Compound & System & Functional & Bader charge of Y (ground state) [e] \\
\hline
zircon-type hafnium silicate & yttrium–titanium complex (Y_Hf–Ti_Hf), charge -1, atom: Y with 8 O at 2.22 to 2.41 Å, part of the defect & r²SCAN & 2.29 \\